MoRh₂Ir in Ama2 by r2SCAN → R(450 nm) 69 %, R(550 nm) 66 %, R(633 nm) 65 %, R(650 nm) 65 %
Y₃Pd₇Si₄ in C2/m by r2SCAN → R(450 nm) 48 %, R(550 nm) 48 %, R(633 nm) 51 %, R(650 nm) 52 %
SrZn₁₁ in I4₁/amd by r2SCAN → R(450 nm) 74 %, R(550 nm) 75 %, R(633 nm) 73 %, R(650 nm) 73 %
ordered PdSn₀.₇₅Ge₀.₂₅ in Pm by r2SCAN → R(450 nm) 59 %, R(550 nm) 59 %, R(633 nm) 61 %, R(650 nm) 60 %
Y₂Pd₃CuGa₄ in P4̄m2 by r2SCAN → R(450 nm) 45 %, R(550 nm) 61 %, R(633 nm) 72 %, R(650 nm) 73 %
Mg₂ZrIr₃ in Cmmm by r2SCAN → R(450 nm) 46 %, R(550 nm) 53 %, R(633 nm) 57 %, R(650 nm) 58 %
Ba₂NiRhSn₄ in Amm2 by r2SCAN → R(450 nm) 44 %, R(550 nm) 41 %, R(633 nm) 40 %, R(650 nm) 40 %
YSe in P63/mmc by r2SCAN → R(450 nm) 40 %, R(550 nm) 60 %, R(633 nm) 65 %, R(650 nm) 64 %